First-principles data

- CuAuBa$_{2}$P$_{2}$ (P-6m2): r2SCAN meta-GGA mean density of states in a window of roughly ±0.2 eV centred on E$_{F}$ 0.136 states/eV per atom, direction-averaged Drude plasma frequency 1.620 eV, ħω_p,ab 1.872 eV, bare c-axis plasma frequency ω$_{p}$,c 0.928 eV, ρ × λ (directional average) 86.74 10⁻¹⁶ Ω m², basal-plane ρλ 67.87 10⁻¹⁶ Ω m²
- MoPt2-type Ni$_{2}$Cr: DFT-LDA mean density of states in a window of roughly ±0.2 eV centred on E$_{F}$ 0.907 states/eV per atom, mean Fermi speed 2.912 10⁵ m/s
- AgMg$_{2}$BaGe (I4mm): BEEF-vdW mean density of states in a window of roughly ±0.2 eV centred on E$_{F}$ 0.451 states/eV per atom
- NiCoRuW (Pmmm): r²SCAN+rVV10 mean density of states in a window of roughly ±0.2 eV centred on E$_{F}$ 0.603 states/eV per atom, mean Fermi speed 3.606 10⁵ m/s, spin polarization P close to the Fermi level 21.23 %, maximum site-projected spin moment 1.192 Bohr magnetons